DFT results

[r²SCAN+rVV10] (0001) surface of α-quartz SiO2 bearing 9.7 geminal silanols per nm², band of the antisymmetric C-H stretch of CH3 bonded to Si (6 modes per cell) at the reacting site after the step O-H* + SiMe3(NMe2) → O-SiMe3* + HNMe2, lateral cell size 1.4 nm² (remark: not checked against measurements; the product may have lower forms): per-cell infrared absorption intensity for light polarized normal to the surface = 16 km/mol